Computed values

| formula | space group | case | method | lattice parameter a [Å] | lattice parameter c [Å] | density ρ [g cm⁻³] | nearest-neighbor distance averaged over all atoms [Å] | d$_{min}$(Ni–first shell) [Å] | maximum first-shell bond length around nickel [Å] |
|---|---|---|---|---|---|---|---|---|---|
| Pt$_{3}$Ni$_{4}$Ge$_{3}$Si | P3m1 | under biaxial strain of -0.8% in the (0001) plane | r²SCAN | 3.868 | 12.08 | 11.31 | 2.395 | 2.270 | 2.884 |